Calculated properties

compound; system; functional; remark; oxygen-17 quadrupolar coupling C_Q [MHz]
amorphous In-Ga-O with In:Ga = 1:2; "O atom (bonded to 3 Ga; 3.05 Å from the defect) at an O vacancy (charge 0; the missing O was bonded to 1 In and 2 Ga; nearest metals Ga at 1.2 Å, In at 2.2 Å, Ga at 2.6 Å, Ga at 2.8 Å and Ga at 3.5 Å)"; HSE06 on r2SCAN geometries; "such values missed their lab check; a learned potential made the glass"; 5.85